First-principles data

Task: estimate the GGA-PBEsol result for Cu5GaAl2 (I4/mmm).
Answer: density of states within about 0.2 eV of the Fermi level 0.215 states/eV per atom

Q: What does r2SCAN meta-GGA give for KSrRhH6(110) (F-43m, no. 216) (d_slab = 5.4 Å)?
A: The electron affinity is 1.24 eV.

Q: What does GGA-PBEsol give for CdAt2 (P-3m1, no. 164)?
A: The calculated band gap is 0.87 eV.

Task: estimate the MS-B86bl result for NiAu2Sb6 (P-31m, no. 162).
Answer: density of states within about 0.4 eV of the Fermi level 0.432 states/eV per atom

Task: estimate the r2SCAN meta-GGA result for Ca4Ir (I41/amd).
Answer: energy of formation -0.27 eV per atom

Q: What does GGA-PBEsol give for BaAu5(10-10) (P6/mmm, no. 191) (d_slab = 8.0 Å)?
A: The density of states within about 0.2 eV of the Fermi level is 0.632 states/eV per atom.

Q: What does r2SCAN meta-GGA give for a Cu-on-Si substitution (Cu_Si) in HfNi2Si2 (I4/mmm, no. 139) (substituted fraction x = 1/10)?
A: The lattice constant a is 3.724 Å, the lattice constant c is 9.633 Å, the mean distance from the doped site to its 5 nearest neighbours is 2.323 Å and the change in volume per atom is 0.110 %.

Q: What does HISS give for Fe2Pt2Pd5(010) (C2/m, no. 12) (d_slab = 7.6 Å)?
A: The calculated band gap is 0.00 eV.

Task: estimate the r2SCAN meta-GGA result for the (101) surface of BaSr2Sc2O6 (I4/mmm) (4.0 Å film).
Answer: calculated band gap 3.38 eV

Q: What does GW (G₀W₀@r2SCAN) give for CsAg3Se2(100) (C2/m, no. 12) (d_slab = 7.6 Å)?
A: The calculated smallest direct gap is 1.840 eV.

Q: What does DFT-LDA give for KAlC2O6 (R-3)?
A: The calculated widest gap near the Fermi level is 4.693 eV and the calculated gap between filled and empty levels is 4.693 eV.

Task: estimate the GGA-PBEsol result for the (001) surface of YGaF6 (Fm-3m) (16.2 Å film).
Answer: surface energy 0.65 J/m²

Task: estimate the r2SCAN+rVV10 result for a Ru-on-Pt substitution (Ru_Pt) (site 1 of 3) in tetragonal Pt3Al (P4/mbm, no. 127) (substituted fraction x = 1/24).
Answer: substitution energy 1.20 eV

Task: estimate the HSE06 hybrid DFT result for a neutral Ge vacancy in SnGeSTe (Pm) (32-atom cell).
Answer: calculated gap between filled and empty levels 0.000 eV

Q: What does PET-OMat-S (machine-learned potential) give for LaPtAuSi2(100) (P4/nmm, no. 129) (d_slab = 10.8 Å)?
A: The surface energy is 1.14 J/m².

Task: estimate the optB88-vdW result for YRh4Ge2 (P4_2/mnm, no. 136).
Answer: calculated band gap 0.00 eV

Q: What does HSE06 hybrid DFT give for a Pt-on-Ag substitution (Pt_Ag) in Au5Ag (P4/mmm, no. 123) (substituted fraction x = 1/4)?
A: The density of states within about 0.4 eV of the Fermi level is 0.235 states/eV per atom.

Task: estimate the GGA-PBEsol result for Ti2WNi (P4/mmm, no. 123).
Answer: calculated band gap 0.00 eV

Task: estimate the mBEEF result for BiAsSe(110) (Pnma, no. 62) (d_slab = 8.7 Å) (remark: doubtful: it includes the strain energy of another functional's geometry).
Answer: surface energy 0.14 J/m²

Task: estimate the DFT-LDA result for the (010) surface of La3Ni2Si3 (Cmcm) (10.9 Å film) (remark: doubtful: it includes the strain energy of another functional's geometry).
Answer: surface energy 1.04 J/m²

Q: What does PET-OMat-S+D3(BJ) (machine-learned potential) give for YHBrI (R3m, no. 160)?
A: The elastic constant C44 is 6.36 GPa and the Poisson's ratio (Hill average) is 0.255.

Q: What does GGA-PBEsol give for a Co-on-Mn substitution (Co_Mn) in VMnAl2 (P4/mmm, no. 123) (substituted fraction x = 1/8)?
A: The substitution energy is -0.33 eV.

Task: estimate the PET-OMat-S (machine-learned potential) result for BaFeP (P4/nmm, no. 129).
Answer: volume 25.1 Å³ per atom

Task: estimate the vdW-DF-cx result for Mg2Rh2Si (P4/mbm, no. 127).
Answer: density of states within about 0.4 eV of the Fermi level 0.406 states/eV per atom

Task: estimate the r2SCAN meta-GGA result for a Hg-on-In substitution (Hg_In) in L12 Pt3In (substituted fraction x = 1/8).
Answer: density of states within about 0.4 eV of the Fermi level 0.705 states/eV per atom

Q: What does r2SCAN+SOC give for SrMgZnGe2 (I-4m2)?
A: The volume is 21.7 Å³ per atom.

Q: What does r2SCAN+D3(BJ) give for a Ga-on-vanadium substitution (Ga_V) (site 2 of 2) in TaV2SnS8 (P2/m, no. 10) (substituted fraction x = 1/4)?
A: The substitution energy is 1.70 eV.

Task: estimate the HSE06 hybrid DFT result for a neutral In vacancy (site 4 of 6) in In6AlP6As (R3m) (42-atom cell).
Answer: calculated widest gap near the Fermi level 0.423 eV, calculated gap between filled and empty levels 0.000 eV, net spin moment of the cell 1 μB and largest spin moment on one atom 0.347 μB

Task: estimate the GGA-PBEsol result for the (0001) surface of Y2Pt6P (R-3m) (11.3 Å film).
Answer: work function 4.82 eV

Q: What does HSE06 hybrid DFT give for a freestanding sheet of PbB2O3F2 (P31m, no. 157) (layer number N = 1) (remark: doubtful)?
A: The ionization potential is 12.20 eV.

Q: What does PET-OMat-S (machine-learned potential) give for Pd8Cu (I4/mmm, no. 139)?
A: The energy of formation is -0.03 eV per atom.

Q: What does GGA-PBEsol give for a K-on-Cs substitution (K_Cs) in Cs2PdI2Cl4 (I4/mmm, no. 139) (substituted fraction x = 1/8)?
A: The substitution energy is 0.40 eV.